DFT results

HfO2 in the tetragonal P42/nmc structure with Lu replacing 6.25% of the cations, charge-balanced by vacancies on 1.56% of the O sites, epitaxially strained to the (001) plane of the polar phase at -2% biaxial strain, in its own lowest-energy orientation, single Hf30Lu2O63 SQS by r²SCAN+rVV10 → effective coordination of Lu atoms 7.7, d_mean(Lu), bond length 2.268 angstrom, effective coordination of Hf atoms 6.8, d_mean(Hf), bond length 2.132 angstrom, effective coordination of O atoms 3.5, d_mean(O), bond length 2.140 angstrom